- Y3Ga5O12 (Ia-3d): G₀W₀@r²SCAN (with r²SCAN's spin-orbit coupling added) calculated smallest direct gap from G0W0 with spin-orbit coupling 6.03 eV, calculated ΔE_g (direct minus fundamental, SOC-corrected G0W0) 0.00 eV
- MoK2S4 (210) surface (#62): r²SCAN+rVV10 specific surface energy 0.27 J m-2
- MgMo2O4 (Fd-3m), u: 4.0, double counting: following, bands: r2scan, kelvin: 600: r²SCAN+DMFT at 600 K with U = 4 eV, paramagnetic DMFT gap in the paramagnetic phase 0.0 eV, maximum single-axis long-lived local moment of the paramagnetic phase from DMFT 1.51 μ_B, maximum instantaneous local moment along a single axis (DMFT) 2.19 μ_B
- Y3ScO6 (R-3): HSE06 hybrid DFT calculated energy band gap 6.22 eV
- Sn4S5 (#12), start: HSE06: GW (G₀W₀@HSE06) calculated energy band gap 1.50 eV
- half-Heusler InLiGe: r2SCAN meta-GGA elastic shear modulus 42 GPa, E-modulus 98 GPa
- BeMgSi2P4 (110) surface (#82): r2SCAN meta-GGA specific surface energy 0.96 J m-2
- InNaO (#12): r2SCAN meta-GGA density ρ 4.85 g cm⁻³, ΔE vs. competing phases 217 meV atom⁻¹, crystal binding energy relative to isolated atoms 3.23 eV per atom, DOS(E_F) 0.19 per eV per atom